First-principles data

sphalerite (zinc sulphide), P substituting for S, 1-in-16 replacement by PET-OMAD-S (machine-learned potential) => substitution energy E_sub 2.1 eV
MgBeZn4Se6 (P3m1), In substituting for Zn (site 1 of 4), 1-in-12 replacement by PET-OMat-S (machine-learned potential) => substitution energy E_sub 1.1 eV